At the RPBE//rev-vdW-DF2 level, NH2 on Si-terminated tetragonal MoSi2(112) in the presence of preadsorbed nitrogen (9.7 × 10¹⁴ atoms/cm²) (1.24 nm² cell) (remark: the same calculation in rev-vdW-DF2 missed its lab check on clean surfaces; the surface itself rearranges; the layer has a lower arrangement that the search missed; may include a further rebuilding of the surface) shows a formation energy (against NH3(g) and H2(g)) of -0.95 eV and a change in adsorption energy from the clean surface (positive if weaker) of -0.25 eV.

At the DD-RSH-CAM level, an interstitial titanium atom in zirconium(IV) oxide [Pca2_1] shows a distance from the Ti atom to its nearest neighbour, O (charge +4) of 1.88 Å, a distance from the Ti atom to its nearest neighbour, O (charge +3) of 1.91 Å, a distance from the Ti atom to its nearest neighbour, O (charge +2) of 1.94 Å, a distance from the Ti atom to its nearest neighbour, O (charge +1) of 1.97 Å and a distance from the Ti atom to its nearest neighbour, O (charge 0) of 2.04 Å.

According to r2SCAN+rVV10 on rescaled r2SCAN geometries, one chlorine atom captured by a single vacancy in molybdenum [Im-3m] (Cl next to 9 Mo, including the vacancy's formation, Cl taken from Cl2 gas) (remark: not checked against measurements) has a solution energy (without zero-point energy) of 3.02 eV and a solution energy (with zero-point energy from r2SCAN) of 3.04 eV.

At the harmonic transition-state theory on r2SCAN+rVV10//rev-vdW-DF2 level, the dissociation of adsorbed Al(CH3)Br2 into adsorbed Al(CH3)Br and Br on the Al/Sc-terminated Al3Sc(111) surface (remark: the same calculation in rev-vdW-DF2 missed its lab check on barriers) shows a log10 of the forward rate constant in s⁻¹ (200 °C) of 10.8, a log10 of the forward rate constant in s⁻¹ (300 °C) of 11.0, a log10 of the forward rate constant in s⁻¹ (400 °C) of 11.2, a log10 of the backward rate constant in s⁻¹ (300 °C, per site at unit coverages) of 8.9 and a log10 of the reaction probability per collision from the gas (300 °C) of 0.0.

At the r2SCAN + T-matrix and Boltzmann transport level, a gold-on-indium substitution in indium monophosphide (charge -2, no free-carrier scattering, 1e20 defects/cm³) (remark: this method missed its lab check on dopants that give free carriers) shows a lattice thermal conductivity at 300 K (with only the defect's mass change) of 30.7 W/(m K).

According to optB88-vdW//rev-vdW-DF2, the Al(C2H5)3Cl* + Cu* -> Al(C2H5)2Cl* + Cu(C2H5)* step on the Al-terminated θ-CuAl2(001) slab (remark: this method puts whole depositions too far uphill; the surface itself rearranges) has a reaction energy (each species adsorbed separately) of -0.28 eV.

According to r2SCAN ΔSCF on r2SCAN+rVV10 geometries, an N atom (in C8H26N4Zr; bonded to H, 2 C and Zr; donating an H bond to O) of reacted Zr(NMe2)4 (turned into C8H26N4Zr (with H2 from the slab, on O)) on α-cristobalite SiO2(101) slab with single (Q3) silanols at a coverage of 4.9 nm⁻² (coverage 0.61 per nm²) (remark: its lab check passed, but had no case like this; other products may be lower) has a core-level N 1s binding energy (from the vacuum level of the adsorbate-free surface, calibrated to one measured line) of 404.63 eV.

At the RPBE//rev-vdW-DF2 level, the reaction C2H5* + O* → C2H4* + OH* on Ru(10-15) (remark: not checked against measurements) shows a reaction energy (each species adsorbed separately) of -0.15 eV.